Simulation summary

- Ru [P63/mmc], freestanding (0001) thin film (t = 2.99 nm), 14 atomic layers thick, top surface covered by an ordered hydrogen overlayer at 7.9 atoms nm⁻²: r2SCAN (remark: not checked against measurements) adsorption energy per H atom relative to ½ H2 (negative = bound, no ZPE) -0.65 eV
- NbAs [I41md], freestanding (001) thin film (t = 2.95 nm), 20-atomic-layer slab, asymmetric termination, ordered H adsorption on the Nb-terminated top side at a coverage of 8.3 × 10¹⁴ atoms/cm²: r2SCAN (remark: not checked against measurements; magnetic here, unlike the bulk, perhaps spuriously; not relaxed again in its lowest spin state) adsorption energy per H atom relative to ½ H2 (negative = bound, no ZPE) -0.70 eV